1. Hg2BeTe3 (Cmc21), Co on Hg's site, in the growth that favours it most: r2SCAN+rVV10 with HSE06 band edges formation energy with Fermi level in mid gap 0.44 eV